DFT results

ordered Zr$_{0.5}$Ti$_{0.5}$SiO$_{4}$ (space group Pmma), superlattice with a 2 + 2 repeat | DFT (PBEsol) | harmonic average of the effective mass of holes over crystal directions: 2.169 mₑ
GaReSi (space group P4/nmm) | DFT (r2SCAN) (remark: doubtful) | harmonic average of the effective mass of holes over crystal directions: 0.208 mₑ
ordered Ba$_{0.5}$Sr$_{0.5}$O$_{2}$ (space group C2/m), superlattice with a 1 + 1 repeat | AM05 (remark: doubtful) | harmonic average of the effective mass of holes over crystal directions: 3.214 mₑ
AuC$_{2}$Rb (space group P4$_{2}$/mmc) | DFT (r2SCAN) (remark: doubtful) | harmonic average of the effective mass of holes over crystal directions: 0.700 mₑ